Simulation summary

Calculations on an O atom (bonded to 1 Ga and 2 Zn; 3.81 Å from the defect) at an O vacancy (charge +2; the missing O was bonded to 1 In, 2 Ga and 1 Zn; nearest metals Ga at 2.1 Å, Ga at 2.2 Å, In at 2.5 Å, Zn at 2.8 Å and Ga at 3.7 Å) in low-density amorphous InGaZnO₄ (5.53 g/cm³) with r²SCAN (remark: not checked against measurements; a learned potential made the glass; without the cell's charged background, about 0.2 eV higher per unit of positive charge; with the core hole its sign may differ) yield an initial-state ΔBE(O 1s) vs. the O mean in the defect-free film of -0.39 eV and an initial-state O 1s core-level binding energy shift relative to the same atom in the defect-free structure of 0.19 eV.